DFT results

Task: estimate the r2SCAN meta-GGA result for NbV2C [Cmcm].
Answer: E_f -0.42 eV/atom

Task: estimate the r2SCAN meta-GGA result for ScB2C2 [Pbam].
Answer: E_f -0.54 eV/atom

Q: What does r2SCAN meta-GGA give for α-ditin pyrophosphate [P21/c]?
A: The E_f is -2.04 eV/atom.

Q: What does r2SCAN meta-GGA give for double perovskite Ba2ZnOsO6?
A: The E_f is -2.15 eV/atom.

Task: estimate the r2SCAN+rVV10 result for As2SeS2 [P21/c].
Answer: E_f -0.15 eV/atom

Task: estimate the r2SCAN meta-GGA result for CePd2As2 [I4/mmm].
Answer: E_f -0.93 eV/atom

When Nb2O5 (Ta2O5 type) is measured, the formation enthalpy is -2.819 eV/atom (298 K).
Task: estimate the r2SCAN meta-GGA result for R-diniobium pentoxide [C2/m].
Answer: E_f -2.88 eV/atom

Task: estimate the r2SCAN meta-GGA result for Ce2CdO2Se2 [P42/nmc].
Answer: E_f -2.57 eV/atom

Task: estimate the r2SCAN meta-GGA result for Li4SrN2 [I41/amd].
Answer: E_f -0.53 eV/atom

Task: estimate the r2SCAN meta-GGA result for orthorhombic LaScO3 [Pnma].
Answer: E_f -3.83 eV/atom

Task: estimate the r2SCAN+U result for La2FeSbO7 [Imma].
Answer: E_f -2.74 eV/atom

Task: estimate the r2SCAN meta-GGA result for Ga2SnO4 [Ama2].
Answer: E_f -1.82 eV/atom